DFT results

Q: What does MACE-MPA-0 (machine-learned potential) give for AgGeY2 (space group Amm2)?
A: The B_0 is 62 GPa.

Task: estimate the DFT-PBEsol result for N4RuTiV2 (space group P3m1).
Answer: B_0 265 GPa

Q: What does PBEsol+D3(BJ) give for As4Ge2MgZn (space group I-4)?
A: The B_0 is 69 GPa.

Task: estimate the DFT-PBEsol result for Li2BeSnS4 (space group I-4).
Answer: B_0 46 GPa

Task: estimate the DFT-PBEsol result for GaNTi2 (space group R3m).
Answer: B_0 170 GPa
In experiments on GaNTi2 (MAX 211), the bulk modulus is 189 GPa (anvil cell compression).

Q: What does DFT-PBEsol give for Al2C2La (space group P-3m1)?
A: The B_0 is 144 GPa.

Q: What does DFT-PBEsol give for AgAl2PtTi2 (space group P-6m2)?
A: The B_0 is 148 GPa.

Task: estimate the PET-OMat-S (machine-learned potential) result for AuMg5 (space group P-62m).
Answer: B_0 47 GPa